free-standing (-111) slab of monoclinic (P21/c) Hf0.5Zr0.5O2 with 6 cation layers, Hf and Zr in alternate planes, bare, doped with 1 Y for Hf and 1 interstitial H per 44 Å² cell, dopants in the second cation layer by LDA on r2SCAN+rVV10 geometries (remark: not checked against measurements) → Y substitution energy, bixbyite Y2O3 and H2O in, monoclinic HfO2 out -0.230 eV per Y, doping-induced change in the vacuum level difference (dopant-side surface minus opposite surface) 0.08 eV
a free-standing (10-10) film of 6 cation layers cut from wurtzite (P63mc) AlN, 3×2 cell, bare, doped with 1 Y for Al per 92 Å² cell, dopants in the outermost cation layer by LDA on r2SCAN+rVV10 geometries (remark: not checked against measurements) → solution energy (taking up rock-salt YN and giving off wurtzite AlN) -0.136 eV per Y, doping-induced change in the vacuum level difference (dopant-side surface minus opposite surface) -0.82 eV
free-standing HfO2 slab (parent phase: antipolar orthorhombic Pbca, orientation: (001), cation layers: 6), indexed using lattice parameters 10.0, 5.2 and 5.0 Å, nothing adsorbed, 2 Y-for-Hf substitution(s) with 1 O vacancy per 52 Å² cell, dopants at the film center by LDA on r2SCAN+rVV10 geometries (remark: not checked against measurements; includes a rearrangement of a face) → solution energy relative to bixbyite Y2O3 and monoclinic HfO2 0.230 eV per Y, unsigned change in vacuum-level step relative to the undoped film 1.07 eV
free-standing rutile (P42/mnm) TiO2(110) slab with 6 cation layers, dopants in the second cation layer: 1 Y for Ti and 1 interstitial H in a bare 2×1 cell of 38 Å² by LDA on r2SCAN+rVV10 geometries (remark: not checked against measurements) → solution energy (taking up bixbyite Y2O3 and H2O and giving off rutile TiO2) 0.308 eV per Y, doping-induced change in the vacuum level difference (dopant-side surface minus opposite surface) 0.22 eV
a free-standing (111) film of 6 cation layers cut from cubic (fluorite, Fm-3m) CeO2, 1×2 cell, bare, doped with 2 Y for Ce and 1 O vacancy per 102 Å² cell, dopants in the middle layers by r2SCAN on r2SCAN+rVV10 geometries (remark: not checked against measurements) → solution energy (taking up bixbyite Y2O3 and giving off fluorite CeO2) 0.335 eV per Y, unsigned change in vacuum-level step relative to the undoped film 0.12 eV
free-standing ZrO2 slab (parent phase: polar orthorhombic Pca21, orientation: (100), cation layers: 6), c-polar, 1×2 surface cell (51 Å²), clean faces, 1 Y_Zr + 1 H_i, both at the outermost cation layer by r2SCAN on r2SCAN+rVV10 geometries (remark: not checked against measurements; the doped film is only metastable) → Y substitution energy, bixbyite Y2O3 and H2O in, monoclinic ZrO2 out -1.235 eV per Y, doping-induced change in the vacuum level difference (dopant-side surface minus opposite surface) -1.12 eV
freestanding (10-10)-oriented film of wurtzite GaN (P63mc, 6 cation layers thick), 2x1 cell, bare film, Y-doped at 1 Ga sites, cell area 33 Å², dopants in the central layers by LDA on r2SCAN+rVV10 geometries (remark: not checked against measurements) → solution energy (taking up rock-salt YN and giving off wurtzite GaN) 1.362 eV per Y, unsigned change in vacuum-level step relative to the undoped film 0.18 eV